DFT results

HSE06@PBE gives AlB3N4 (C2/m) a calculated bandgap energy of 4.11 eV.
DFT (PBE) predicts that TaCoRe (P3m1) has a ΔEf of 0.06 eV/atom.